First-principles data

According to DD-RSH-CAM, As in an interstitial position (As_{i}) in sphalerite ZnTe (remark: a lower state may be missing; a further charge may be stable; this method missed its lab check) has a lowest stable defect charge state of -1 e. At the DD-RSH-CAM level, interstitial Zn in GaAl3P4 (P-43m) (an ordered alloy) (remark: a further charge may be stable; a lower state may be missing; the guest may have taken a host atom's site; this method missed its lab check) shows a lowest stable defect charge state of 0.00 e. According to r2SCAN with HSE06 band edges, I on Ge's site in diamond-cubic Ge (Fd-3m) (remark: a charge may not be stable; this method missed its lab check) has a lowest stable defect charge state of -1 e. According to DD-RSH-CAM, Cl on the Se site (Cl_{Se}) in ordered ZnSe0.25S0.75 (P-43m, cubic) (alloy with an ordered atomic arrangement) (remark: a charge may not be stable; this method missed its lab check) has a lowest stable defect charge state of -1 e. At the DD-RSH-CAM level, Pd on the In site (Pd_{In}) in ordered In0.25Al0.75P (P-43m, cubic) (alloy with an ordered atomic arrangement) shows a lowest stable defect charge state of -2 e. At the r2SCAN+rVV10 with HSE06 band edges level, Fe in an interstitial position (Fe_{i}) in rhombohedral Sb2Te3 (remark: a lower state may be missing; a further charge may be stable; this method missed its lab check) shows a lowest stable defect charge state of 0.00 e. According to DD-RSH-CAM, interstitial As in MgZn3Se4 (P-43m) (an ordered alloy) (remark: a lower state may be missing; a further charge may be stable; this method missed its lab check) has a lowest stable defect charge state of -1 e. At the HSE06 level, Ba on the Zn site (Ba_{Zn}) in zinc blende ZnSe shows a lowest stable defect charge state of 0.00 e. According to DD-RSH-CAM, Ru on Ga's site in Ga7AlAs8 (F-43m) (an ordered alloy, on the 4a site with 4 As neighbours at a mean 2.46 Å) (remark: a charge may not be stable) has a lowest stable defect charge state of -2 e. According to HSE06, Ta on the Zr site (Ta_{Zr}) in zircon (ZrSiO4) (remark: the carriers may be the host's own; a charge may not be stable; this method missed its lab check) has a lowest stable defect charge state of -1 e. According to r2SCAN with HSE06 band edges, a copper-for-dysprosium substitution in Dy2O3 (Ia-3) (on the 8a site with 6 O neighbours at a mean 2.28 Å) (remark: this method missed its lab check) has a lowest stable defect charge state of -2 e. At the HSE06 level, Se on the F site (Se_{F}) in fluorite CaF2 (remark: a further charge may be stable; not checked against measurements) shows a lowest stable defect charge state of -1 e. At the DD-RSH-CAM level, Ni in an interstitial position (Ni_{i}) in Al7BN8 (Cm, monoclinic) (alloy with an ordered atomic arrangement) (remark: a lower state may be missing; the carriers may be the host's own; a charge may not be stable; this method missed its lab check) shows a lowest stable defect charge state of -2 e. At the HSE06 level, interstitial Au in rhombohedral Bi2Se3 (R-3m) (remark: a lower state may be missing; a further charge may be stable; this method missed its lab check) shows a lowest stable defect charge state of 0.00 e. According to DD-RSH-CAM, Cu in an interstitial position (Cu_{i}) in Zn2SnO4 (P4122, tetragonal) (remark: a lower state may be missing; this method missed its lab check) has a lowest stable defect charge state of 0.00 e. According to DD-RSH-CAM, interstitial Si in ScAl7N8 (Cm) (an ordered alloy) (remark: a lower state may be missing; this method missed its lab check) has a lowest stable defect charge state of -2 e.